{"compound": "calcite-type nickel(II) carbonate", "method": "PBEsol", "remark": "not the ground state", "magnetic moment [μB per atom]": 0.40}
{"compound": "V5MnNi4", "space_group": "P4/mmm", "method": "PBEsol", "remark": "doubtful", "magnetic moment [μB per atom]": 0.10}